DFT results

We ran RPBE on a single copper adatom on the (0001) surface of ruthenium with quarter-monolayer nitrogen coverage (remark: the same calculation in r2SCAN+rVV10 missed its lab check on metal adatoms; the added element's arrangement is assumed) and found that its E_ads (vs. isolated atom, negative = bound) is -2.394 eV.
We ran RPBE on a single Mo adatom on the Cu(111) surface alloy with 25 at.% Ge in the outermost layer (remark: the same calculation in r2SCAN+rVV10 missed its lab check on metal adatoms; the added element's arrangement is assumed) and found that its E_ads (vs. isolated atom, negative = bound) is -1.874 eV.
When a single Ru adatom on Mo(110) with Ti in a quarter of its top layer is calculated with PBEsol (remark: the same calculation in r2SCAN+rVV10 missed its lab check on metal adatoms; the added element's arrangement is assumed), the E_ads (vs. isolated atom, negative = bound) is -7.221 eV.
When a single Rh atom adsorbed on Ir(111) is calculated with r²SCAN+rVV10 (remark: this method missed its lab check on metal adatoms), the E_ads (vs. isolated atom, negative = bound) is -4.492 eV.
We ran RPBE on a single Cu adatom on Ta(110) with Ir in a quarter of its top layer (remark: the same calculation in r2SCAN+rVV10 missed its lab check on metal adatoms; the added element's arrangement is assumed) and found that its E_ads (vs. isolated atom, negative = bound) is -3.052 eV.
We ran RPBE on a single Cu adatom on the W(110) surface alloy with 25 at.% Ge in the outermost layer (remark: the same calculation in r2SCAN+rVV10 missed its lab check on metal adatoms; the added element's arrangement is assumed) and found that its E_ads (vs. isolated atom, negative = bound) is -2.832 eV.
We ran RPBE on Co adatom (single) on Co(0001), top layer Co_3Ni in composition (remark: the same calculation in r2SCAN+rVV10 missed its lab check on metal adatoms; the added element's arrangement is assumed) and found that its E_ads (vs. isolated atom, negative = bound) is -3.330 eV.
We ran r²SCAN+rVV10 on a single Rh adatom on two layers of pseudomorphic Ir on Rh(111) (remark: this method missed its lab check on metal adatoms; the program warned about an electronic state; the slab's magnetism may be an artefact; the added element's arrangement is assumed) and found that its E_ads (vs. isolated atom, negative = bound) is -4.549 eV.